Simulation summary

Within OFR2, a Sn-for-Ge substitution (3-fold site) in ZrGe₂N₄ [R3m] (1 in 8) (remark: doubtful: it includes the strain energy of another functional's geometry) is found to have a substitution energy of 0.10 eV.